DFT results

At the HSE06 on r2SCAN geometries level, an O atom (bonded to 2 Ga and 1 Zn; 3.60 Å from the defect) at an O vacancy (charge +2; the missing O was bonded to 3 Ga; nearest metals Ga at 2.5 Å, Ga at 3.3 Å, Zn at 3.3 Å, Zn at 3.4 Å and Ga at 3.5 Å) in amorphous Ga-Zn mixed oxide with a molar Ga-to-Zn ratio of 2:1 (remark: such values missed their lab check; a learned potential made the glass; includes a lasting rearrangement of the glass) shows an oxygen-17 quadrupolar coupling C_Q of 4.67 MHz.

According to HSE06 on r2SCAN geometries, an O atom (bonded to 2 In and 1 Ga; 2.70 Å from the defect) at interstitial H (charge -1; as a hydroxyl; nearest metals Ga at 2.4 Å, Ga at 2.5 Å, Ga at 2.7 Å, Ga at 2.8 Å and In at 3.2 Å) in amorphous In-Ga mixed oxide with a molar In-to-Ga ratio of 1:2 (remark: such values missed their lab check; a learned potential made the glass; it may ionize in a larger cell; metals trap two of the electrons, and in HSE06 such forms are almost never as stable as charge +1) has an oxygen-17 quadrupolar coupling C_Q of 4.76 MHz.

At the DFT (r2SCAN) level, an O atom (bonded to 2 In, 1 Ga and 1 Zn; 3.64 Å from the defect) at interstitial H (charge +1; as a hydroxyl; nearest metals Zn at 2.6 Å, Ga at 2.8 Å, In at 2.8 Å, In at 2.8 Å and Ga at 2.9 Å) in amorphous oxide with a metal composition of In:Ga:Zn = 2:1:3 (remark: such values missed their lab check; a learned potential made the glass; includes a lasting rearrangement of the glass) shows an oxygen-17 quadrupolar coupling C_Q of 4.11 MHz and a quadrupole asymmetry parameter η of 0.28.

According to LAK on r2SCAN geometries, an O atom (bonded to 1 In, 1 Ga and 2 Zn; 2.90 Å from the defect) at interstitial H (charge +1; as a hydroxyl; nearest metals Ga at 2.6 Å, In at 2.7 Å, In at 2.8 Å, In at 2.9 Å and Zn at 3.3 Å) in amorphous oxide with a metal composition of In:Ga:Zn = 5:1:6 (remark: such values missed their lab check; a learned potential made the glass) has an oxygen-17 quadrupolar coupling C_Q of -2.59 MHz.

At the HSE06 on r2SCAN geometries level, an O atom (bonded to 3 In and 1 Ga; 2.45 Å from the defect) at an O vacancy (charge +2; the missing O was bonded to 2 In and 2 Ga; nearest metals Ga at 2.0 Å, Ga at 2.1 Å, In at 2.6 Å, In at 2.7 Å and In at 3.6 Å) in amorphous In-Ga mixed oxide with a molar In-to-Ga ratio of 3:1 (remark: such values missed their lab check; a learned potential made the glass) shows an oxygen-17 quadrupolar coupling C_Q of 3.03 MHz.

At the LAK on r2SCAN geometries level, an O atom (bonded to 2 In and 1 Ga; 3.56 Å from the defect) at an O vacancy holding one H (charge +1; as H on metal; the missing O was bonded to 3 In and 1 Ga; nearest metals In at 2.2 Å, In at 2.2 Å, In at 2.2 Å, Ga at 2.3 Å and Ga at 4.0 Å) in amorphous In-Ga mixed oxide with a molar In-to-Ga ratio of 2:1 (remark: such values missed their lab check; a learned potential made the glass) shows an oxygen-17 quadrupolar coupling C_Q of 4.69 MHz.

At the HSE06 on r2SCAN geometries level, an O atom (bonded to 4 Zn; 2.82 Å from the defect) at an O vacancy (charge 0; the missing O was bonded to 1 In, 1 Ga and 2 Zn; nearest metals Ga at 1.6 Å, Zn at 1.7 Å, In at 2.1 Å, Zn at 2.6 Å and Ga at 3.3 Å) in amorphous oxide with a metal composition of In:Ga:Zn = 1:1:4 (remark: such values missed their lab check; a learned potential made the glass) shows an oxygen-17 quadrupolar coupling C_Q of 2.85 MHz.

According to DFT (r2SCAN), an O atom (bonded to 4 In at 2.09 to 2.30 Å) (the lower in coupling of 2 such) in amorphous oxide with a metal composition of In:Ga:Zn = 10:1:1 (defect-free, quenched sample 6) (remark: such values missed their lab check; a learned potential made the glass) has an oxygen-17 quadrupolar coupling C_Q of 1.90 MHz and a quadrupole asymmetry parameter η of 0.59.

At the LAK on r2SCAN geometries level, an O atom (bonded to 4 In; 3.89 Å from the defect) at an O vacancy (charge +2; the missing O was bonded to 4 In; nearest metals In at 2.2 Å, In at 2.4 Å, In at 2.5 Å, In at 2.8 Å and Zn at 3.3 Å) in amorphous oxide with a metal composition of In:Ga:Zn = 3:1:1 (remark: such values missed their lab check; a learned potential made the glass; includes a lasting rearrangement of the glass) shows an oxygen-17 quadrupolar coupling C_Q of -2.47 MHz.

According to DFT (r2SCAN), an O atom (bonded to 2 Ga and 1 Zn; 3.81 Å from the defect) at an O vacancy holding one H (charge +1; as H on metal; the missing O was bonded to 2 In and 1 Zn; nearest metals In at 2.1 Å, Zn at 2.5 Å, Zn at 2.6 Å, In at 2.7 Å and Zn at 3.2 Å) in amorphous oxide with a metal composition of In:Ga:Zn = 2:1:2 (remark: such values missed their lab check; a learned potential made the glass; the sign means little, as η is near 1) has an oxygen-17 quadrupolar coupling C_Q of 4.98 MHz and a quadrupole asymmetry parameter η of 0.92.

At the HSE06 on r2SCAN geometries level, an O atom (bonded to 3 Zn; 3.69 Å from the defect) at an O vacancy (charge 0; the missing O was bonded to 2 Ga and 1 Zn; nearest metals Zn at 1.5 Å, Ga at 1.9 Å, Ga at 2.4 Å, Ga at 2.9 Å and Zn at 3.2 Å) in amorphous Ga-Zn oxide (Ga:Zn = 1:2) (remark: such values missed their lab check; a learned potential made the glass; includes a lasting rearrangement of the glass) shows an oxygen-17 quadrupolar coupling C_Q of 5.13 MHz.

According to HSE06 on r2SCAN geometries, an O atom (bonded to 3 In and 1 Zn at 1.94 to 2.50 Å) in amorphous In-Zn mixed oxide with a molar In-to-Zn ratio of 2:1 (defect-free, quenched sample 7) (remark: such values missed their lab check; a learned potential made the glass) has an oxygen-17 quadrupolar coupling C_Q of -2.55 MHz.

According to LAK on r2SCAN geometries, an O atom (bonded to 2 Ga and 1 Zn; 3.13 Å from the defect) at an O vacancy holding one H (charge -1; as H on metal; the missing O was bonded to 2 Ga and 1 Zn; nearest metals Zn at 1.7 Å, Ga at 1.7 Å, Ga at 2.1 Å, Zn at 3.4 Å and Ga at 3.5 Å) in amorphous Ga-Zn mixed oxide with a molar Ga-to-Zn ratio of 1:1 (remark: such values missed their lab check; a learned potential made the glass; metals trap two of the electrons) has an oxygen-17 quadrupolar coupling C_Q of 5.13 MHz.

At the DFT (r2SCAN) level, an O atom (bonded to 3 In and 1 Zn at 2.01 to 2.26 Å) in amorphous In-Ga-Zn oxide (In:Ga:Zn = 3:2:1) (defect-free, quenched sample 6) (remark: such values missed their lab check; a learned potential made the glass) shows an oxygen-17 quadrupolar coupling C_Q of 2.66 MHz and a quadrupole asymmetry parameter η of 0.57.

According to DFT (r2SCAN), an O atom (bonded to 3 In and 1 Zn at 1.99 to 2.20 Å) in amorphous In-Zn mixed oxide with a molar In-to-Zn ratio of 1:1 (defect-free, quenched sample 5) (remark: such values missed their lab check; a learned potential made the glass; the sign means little, as η is near 1) has an oxygen-17 quadrupolar coupling C_Q of 1.46 MHz and a quadrupole asymmetry parameter η of 0.94.

According to DFT (r2SCAN), an O atom (bonded to 4 In; 3.22 Å from the defect) at an O vacancy (charge +2; the missing O was bonded to 3 In; nearest metals In at 2.3 Å, In at 2.5 Å, In at 3.2 Å, In at 3.6 Å and In at 3.7 Å) in amorphous In-Zn oxide (In:Zn = 5:1) (remark: such values missed their lab check; a learned potential made the glass; includes a lasting rearrangement of the glass) has an oxygen-17 quadrupolar coupling C_Q of 2.01 MHz and a quadrupole asymmetry parameter η of 0.66.

According to HSE06 on r2SCAN geometries, an O atom (bonded to 4 Zn; 3.44 Å from the defect) at an O vacancy (charge 0; the missing O was bonded to 1 In and 3 Zn; nearest metals In at 2.1 Å, Zn at 2.2 Å, Zn at 2.5 Å, Zn at 2.7 Å and Zn at 3.1 Å) in amorphous In-Zn mixed oxide with a molar In-to-Zn ratio of 1:5 (remark: such values missed their lab check; a learned potential made the glass; it may ionize in a larger cell) has an oxygen-17 quadrupolar coupling C_Q of 1.54 MHz.

According to DFT (r2SCAN), an O atom (bonded to 3 Ga; 2.69 Å from the defect) at an O vacancy (charge +2; the missing O was bonded to 2 Ga and 1 Zn; nearest metals Zn at 2.1 Å, Ga at 2.4 Å, Ga at 2.6 Å, Ga at 2.9 Å and Ga at 3.2 Å) in amorphous Ga-Zn oxide (Ga:Zn = 5:1) (remark: such values missed their lab check; a learned potential made the glass) has an oxygen-17 quadrupolar coupling C_Q of 6.62 MHz and a quadrupole asymmetry parameter η of 0.19.

According to DFT (r2SCAN), an O atom (bonded to 1 In, 1 Ga and 1 Zn; 3.85 Å from the defect) at an O vacancy holding one H (charge -1; as H on metal; the missing O was bonded to 1 In, 1 Ga and 2 Zn; nearest metals Ga at 1.7 Å, Zn at 1.9 Å, Zn at 1.9 Å, In at 2.6 Å and Ga at 3.2 Å) in amorphous oxide with a metal composition of In:Ga:Zn = 4:2:3 (remark: such values missed their lab check; a learned potential made the glass; metals trap two of the electrons, and in HSE06 such forms are almost never as stable as charge +1) has an oxygen-17 quadrupolar coupling C_Q of 4.14 MHz and a quadrupole asymmetry parameter η of 0.76.

At the HSE06 on r2SCAN geometries level, an O atom (bonded to 1 Ga and 3 Zn at 1.92 to 2.03 Å) in amorphous oxide with a metal composition of In:Ga:Zn = 1:3:6 (defect-free, quenched sample 8) (remark: such values missed their lab check; a learned potential made the glass) shows an oxygen-17 quadrupolar coupling C_Q of 2.09 MHz.

According to HSE06 on r2SCAN geometries, an O atom (bonded to 4 Zn at 1.89 to 2.08 Å) in amorphous In-Zn mixed oxide with a molar In-to-Zn ratio of 1:3 (defect-free, quenched sample 5) (remark: such values missed their lab check; a learned potential made the glass) has an oxygen-17 quadrupolar coupling C_Q of 2.55 MHz.

According to DFT (r2SCAN), an O atom (neighbours Ga at 1.84 Å (which has 4 O), In at 2.13 Å (5 O), In at 2.18 Å (6 O); 2.51 Å from the defect) at an O vacancy (charge 0; the missing O was bonded to 1 In and 2 Ga; nearest metals Ga at 1.5 Å, Ga at 1.7 Å, In at 2.2 Å, Ga at 3.5 Å and Ga at 3.6 Å) in amorphous In-Ga mixed oxide with a molar In-to-Ga ratio of 1:5 (remark: such values missed their lab check; a learned potential made the glass; the sign means little, as η is near 1) has an oxygen-17 quadrupolar coupling C_Q of 3.67 MHz and a quadrupole asymmetry parameter η of 0.90.

According to LAK on r2SCAN geometries, an O atom (bonded to 1 In, 1 Ga and 2 Zn; 3.09 Å from the defect) at interstitial H (charge +1; as a hydroxyl; nearest metals Ga at 2.4 Å, Zn at 2.5 Å, Ga at 2.7 Å, Zn at 2.8 Å and In at 2.9 Å) in amorphous oxide with a metal composition of In:Ga:Zn = 1:1:2 (remark: such values missed their lab check; a learned potential made the glass) has an oxygen-17 quadrupolar coupling C_Q of 2.88 MHz.

At the LAK on r2SCAN geometries level, an O atom (bonded to 1 In and 2 Ga; 3.48 Å from the defect) at interstitial H (charge +1; as a hydroxyl; nearest metals In at 2.5 Å, In at 2.6 Å, Ga at 2.9 Å, In at 3.2 Å and In at 3.5 Å) in low-density amorphous InGaZnO₄ (5.53 g/cm³) (remark: such values missed their lab check; a learned potential made the glass) shows an oxygen-17 quadrupolar coupling C_Q of 5.08 MHz.

At the DFT (r2SCAN) level, an O atom (bonded to 2 Ga and 1 Zn; 2.88 Å from the defect) at an O vacancy holding one H (charge +1; as H on metal; the missing O was bonded to 2 Ga and 1 Zn; nearest metals Ga at 1.9 Å, Ga at 2.0 Å, Zn at 2.6 Å, Zn at 3.0 Å and Zn at 3.4 Å) in amorphous Ga-Zn mixed oxide with a molar Ga-to-Zn ratio of 1:5 (remark: such values missed their lab check; a learned potential made the glass) shows an oxygen-17 quadrupolar coupling C_Q of -4.03 MHz and a quadrupole asymmetry parameter η of 0.43.

At the LAK on r2SCAN geometries level, an O atom (bonded to 2 In and 1 Ga; 3.16 Å from the defect) at an O vacancy holding two H (charge +2; as one H on metal and a hydroxyl; the missing O was bonded to 2 In and 1 Ga; nearest metals Ga at 1.8 Å, In at 2.1 Å, In at 2.5 Å, Ga at 2.9 Å and Zn at 3.1 Å) in amorphous oxide with a metal composition of In:Ga:Zn = 2:3:1 (remark: such values missed their lab check; a learned potential made the glass) shows an oxygen-17 quadrupolar coupling C_Q of 3.68 MHz.

At the LAK on r2SCAN geometries level, an O atom (bonded to 4 In; 3.03 Å from the defect) at interstitial H (charge -1; as a hydroxyl; nearest metals In at 2.5 Å, In at 2.7 Å, In at 2.8 Å, In at 2.9 Å and In at 2.9 Å) in amorphous In2O3 (remark: such values missed their lab check; a learned potential made the glass; it may ionize in a larger cell; metals trap two of the electrons, and in HSE06 such forms are almost never as stable as charge +1; includes a lasting rearrangement of the glass) shows an oxygen-17 quadrupolar coupling C_Q of 1.23 MHz.

At the DFT (r2SCAN) level, an O atom (bonded to 3 In and 1 Zn; 3.20 Å from the defect) at an O vacancy (charge 0; the missing O was bonded to 2 In and 2 Zn; nearest metals Zn at 1.5 Å, In at 1.9 Å, In at 2.0 Å, Zn at 2.9 Å and Zn at 3.5 Å) in amorphous oxide with a metal composition of In:Ga:Zn = 5:1:3 (remark: such values missed their lab check; a learned potential made the glass; the structure isn't a minimum in HSE06) shows an oxygen-17 quadrupolar coupling C_Q of -2.05 MHz and a quadrupole asymmetry parameter η of 0.40.

According to HSE06 on r2SCAN geometries, an O atom (bonded to 3 Ga; 2.72 Å from the defect) at an O vacancy holding one H (charge -1; as H on metal; the missing O was bonded to 3 Ga; nearest metals Ga at 1.7 Å, Ga at 1.9 Å, Ga at 2.1 Å, Ga at 3.1 Å and Ga at 3.3 Å) in Ga₂O₃ (amorphous) (remark: such values missed their lab check; a learned potential made the glass; metals trap two of the electrons; includes a lasting rearrangement of the glass) has an oxygen-17 quadrupolar coupling C_Q of 5.82 MHz.

At the DFT (r2SCAN) level, an O atom (bonded to 3 Ga; 2.71 Å from the defect) at an O vacancy with one H 3.9 Å away (charge -1; as H on metal; the missing O was bonded to 2 Ga and 1 Zn; the metals nearest to the vacant site are Zn at 1.2 Å, Ga at 1.8 Å, Ga at 2.2 Å, Zn at 3.1 Å and Zn at 3.6 Å) in amorphous oxide with a metal composition of In:Ga:Zn = 1:3:2 (remark: such values missed their lab check; a learned potential made the glass; metals trap two of the electrons, and in HSE06 such forms are almost never as stable as charge +1; includes a lasting rearrangement of the glass) shows an oxygen-17 quadrupolar coupling C_Q of 5.61 MHz and a quadrupole asymmetry parameter η of 0.33.